## TaTlI$_6$ [C2/c]
r²SCAN+rVV10 results
field gradient Vzz (Tl): 7.62 ×10²¹ V/m²
field gradient's asymmetry (Tl): 0.03
field gradient Vzz (Ta): 4.72 ×10²¹ V/m²
field gradient's asymmetry (Ta): 0.95
quadrupole coupling size (Ta): 362 MHz
highest NQR line (Ta): 70.0 MHz

## Fe2Sb3As [Pm]
r²SCAN results
field gradient Vzz (As): -13.7 ×10²¹ V/m²
field gradient's asymmetry (As): 0.29
quadrupole coupling size (As): 103 MHz
highest NQR line (As): 52.4 MHz